DFT results

Crystal; Case; Functional; Remark; Mixing energy relative to isostructural InTe and InS sheets [meV per atom]
In6TeS5; freestanding sheet; CHGNet 0.3.0 (machine-learned potential); doubtful: the cell and its end members may not have kept one structure; 5.818